First-principles data

Calculations on FeCo3Pd4Ni6 in Pm with HSE06 (remark: doubtful: the cell isn't fully relaxed) yield a calculated band gap of 0.0 eV. Calculations on FeCoPd6 in P4/mmm, tetragonal (at 10 GPa) with LDA yield a calculated band gap of 0.0 eV. With HSE06+D3(BJ), we obtain for C4H5N3O2 in P1, triclinic a calculated band gap of 3.5 eV. With GW (G₀W₀@HSE06), we obtain for Pt2Ge2TeSe in P21, monoclinic (-1% uniaxial strain along [010]) a calculated band gap of 0.9 eV.